Simulation summary

At the r2SCAN level, CuGe2As3 (space group #9) shows a ΔEf of -0.07 eV/atom.
According to PBEsol, LaScIn2O6 (space group R-3) has a ΔEf of -2.52 eV/atom.
At the SCAN+rVV10 level, Sn2Nb3Ta (space group #38) shows a ΔEf of -0.20 eV/atom.
According to SCAN, La3Zn2Si (space group P4/mmm) (remark: doubtful: it includes the strain energy of another functional's geometry) has a ΔEf of -0.41 eV/atom.
According to r2SCAN, Ga7P5Sb2 (space group #160) has a ΔEf of -0.37 eV/atom.
According to LDA, Sr2LiNSe (space group #123) has a ΔEf of -1.26 eV/atom.
At the r2SCAN level, Zr4Sn3HfN2 (space group #69) shows a ΔEf of -0.43 eV/atom.
According to HSE06, Ru2Si3 (space group #194) has a ΔEf of -0.38 eV/atom.